Simulation summary

At the r2SCAN molecular dynamics level, the recoil ejection of GeF from the surface of F-modified Ge(100) (4.7 F atoms/nm² added to the clean p(2×2) buckled-dimer surface) (GeF with 3 Ge-Ge bonds to the surface given 6.046 eV of translational energy straight out along the normal, its Ge starting 1.64 Å under the highest atom, single run in a 1.28 nm² cell at 0 K) shows a vertical displacement of GeF at 165.71 fs of 3.51 angstrom and a vertical displacement of GeF at 208.21 fs of 4.01 angstrom.